SCAN+rVV10 run on orthorhombic CuSb2 in No. 58 finished: density of states within about 0.2 eV of the Fermi energy = 0.442 states/eV per atom
GFN1-xTB (tight binding) run on B5As2P3 in R3m (remark: without LO-TO splitting) finished: ω_max(Γ) = 772 1/cm
DFT (r2SCAN) run on orthorhombic InKS in No. 62 finished: calculated density = 3.757 g/cc, average distance from each atom to its closest neighbor = 2.966 angstrom, cell length a = 7.944 angstrom, b = 5.580 angstrom, lattice constant c = 7.417 angstrom, mean bond length between the In site and its 2 nearest neighbours = 2.790 angstrom
HSE12s run on orthorhombic MnO in No. 36 (remark: doubtful: it relaxed to a cell whose proportions differ from the given one's by over 8%) finished: total magnetic moment per atom = 0.00 μB/atom
DFT (PBEsol) run on Au4BrCl3 in Amm2 finished: calculated density = 7.357 g/cc, average distance from each atom to its closest neighbor = 2.356 angstrom, cell length a = 4.438 angstrom, b = 9.640 angstrom, mean bond length between the Au site and its 4 nearest neighbours = 2.680 angstrom
DFT (r2SCAN) run on delta-SnAu, +0.5% uniaxial deformation along [11-20] finished: density of states within about 0.2 eV of the Fermi energy = 0.312 states/eV per atom, average Fermi velocity = 11.84 10⁵ m/s, Drude ħω_p (rms average over x, y and z) = 7.458 eV, mean ρ_0 × λ over crystal directions = 11.02 10⁻¹⁶ Ω m²
PBEsol+SOC run on tetragonal Al3Cr in No. 139 finished: total magnetic moment per atom = 0.00 μB/atom
rVV10 run on trigonal GeIn4STe6 in No. 164 finished: density of states within about 0.4 eV of the Fermi energy = 0.417 states/eV per atom